DFT results

Q: What does HISS give for the Si dangling bond with one Ge and two O back-bonds close to the interface between a SiO₂ overlayer and Ge(001) (1.1 Å into the amorphous SiO2 from interface 2, total charge 0, reaction: Si• + NH3 → Si-NH2 + H) (remark: one path at one site in one model; the bonds that change differ from those named; the released atom ends up bonded, not free; an end point may not be fully relaxed; the path dips below its end; the products have a lower arrangement; not checked against measurements)?
A: The energy of the final state relative to the neutral dangling bond alone and NH3 in the gas is -0.04 eV.

Task: estimate the HISS result for a Si dangling bond (backed by three O) near the interface of SiO2 on Si0.75Ge0.25(001) strained to Si (3.6 Å into the amorphous SiO2 from interface 2, total charge 0, reaction: Si• + NH3 → Si-NH2 + H) (remark: one path at one site in one model; the bonds that change differ from those named; the products have a lower arrangement; not checked against measurements).
Answer: energy of the final state relative to the neutral dangling bond alone and NH3 in the gas -0.19 eV